Computed values

Formula; Space group; System; Method; Remark; Result
Y3O4Cl; Cmcm; -; DFT-r2SCAN; -; "mean on site force constant (Y) 258 N/m; mean on site force constant (O) 183 N/m; mean on site force constant (Cl) 32 N/m"
rock-salt ZnO; Fm-3m, #225; holes; HSE06 + spin-orbit coupling; -; "Seebeck coefficient at 900 K (doping 1e+18 per cm³) 901 μV/K; Seebeck coefficient at 900 K (doping 1e+19 per cm³) 703 μV/K; Seebeck coefficient at 900 K (doping 1e+20 per cm³) 504 μV/K; Seebeck coefficient at 900 K (doping 1e+21 per cm³) 306 μV/K"
TmBi2O4Br; P4/mmm; -; r2SCAN + spin-orbit coupling; -; "undoped Seebeck coefficient (a, 900 K) -660 μV/K; undoped Seebeck coefficient (c, 900 K) -181 μV/K"
ximengite (BiPO4); -; -; DFT-r2SCAN; -; "largest longitudinal e 1.45 C/m²; largest longitudinal d 20.6 pC/N; largest shear d 41.5 pC/N; size of hydrostatic d 0.0 pC/N; largest longitudinal g 82.6 mV m/N; largest thickness coupling k2 9.3 %"
VCaNaF6; P4_2nm, #102; Ca(2p3/2) photoemission peak; r2SCAN+U; -; binding energy from the valence band top 348.29 eV
Ga2SrP2; P6_3/mmc, #194; at 300 kelvin; DFT-r2SCAN; -; "lattice thermal conductivity (a) 12 W/(m K); lattice thermal conductivity (b) 12 W/(m K); lattice thermal conductivity (c) 7.5 W/(m K)"
Nb2BaO6; C222_1, #20; holes; r2SCAN + spin-orbit coupling; The holes are so heavy that they may hop rather than move in bands, which the calculation assumes; "Seebeck coefficient at 600 K (doping 1e+18 per cm³) 784 μV/K; Seebeck coefficient at 600 K (doping 1e+19 per cm³) 586 μV/K; Seebeck coefficient at 600 K (doping 1e+20 per cm³) 388 μV/K; Seebeck coefficient at 600 K (doping 1e+21 per cm³) 191 μV/K"
RbMgBO3; P213; -; DFT-r2SCAN; signs depend on the cell's orientation; Pockels coefficient (r41) -0.15 pm/V
CuDy3GeS7; P6_3, #173; at 600 kelvin; DFT-r2SCAN; -; "lattice thermal conductivity (a) 1.0 W/(m K); lattice thermal conductivity (b) 1.0 W/(m K); lattice thermal conductivity (c) 1.1 W/(m K)"
C6H4Cu2N4S2; P2_1/c, #14; -; r2SCAN+rVV10; without LO-TO splitting; top optical phonon 3182 cm-1
LiDyP4O12; C2/c; -; DFT-r2SCAN; -; "rms displacement at 298 K (P, a) 0.074 Å; rms displacement at 298 K (P, b) 0.075 Å; rms displacement at 298 K (P, c) 0.078 Å; rms displacement at 298 K (O, a) 0.100 Å; rms displacement at 298 K (O, b) 0.097 Å; rms displacement at 298 K (O, c) 0.099 Å"
Co2TbSi2; I4/mmm, #139; -; DFT-r2SCAN; -; "resistivity rise at 300 K 0.40 % per K; resistivity at 77 K 1.5 μΩ cm; resistivity of 8nm wire along best of three axes at 300 K 18 μΩ cm; current weighted mean free path at 300 K 12 nm; Drude lifetime at 300 K 22 fs; electronic thermal conductivity by Wiedemann Franz at 300 K 56 W/(m K)"
TlHgCl3; Pnma; -; r2SCAN+rVV10; without LO-TO splitting; top optical phonon 285 cm-1
CuMgVO4; Cmcm; -; DFT-r2SCAN; -; "rms displacement at 298 K (Cu, a) 0.193 Å; rms displacement at 298 K (Cu, b) 0.135 Å; rms displacement at 298 K (Cu, c) 0.099 Å; rms displacement at 298 K (Mg, a) 0.083 Å; rms displacement at 298 K (Mg, b) 0.082 Å; rms displacement at 298 K (Mg, c) 0.076 Å"
TaBiO4; Pnc2, #30; n-type carriers; r2SCAN + spin-orbit coupling; -; "Seebeck coefficient at 600 K (doping 1e+18 per cm³) -728 μV/K; Seebeck coefficient at 600 K (doping 1e+19 per cm³) -530 μV/K; Seebeck coefficient at 600 K (doping 1e+20 per cm³) -332 μV/K; Seebeck coefficient at 600 K (doping 1e+21 per cm³) -145 μV/K"
SnZn2O4; P4_122, #91; -; DFT-r2SCAN; -; "mean phonon frequency (Zn) 179 cm-1; mean phonon frequency (Sn) 212 cm-1; mean phonon frequency (O) 447 cm-1"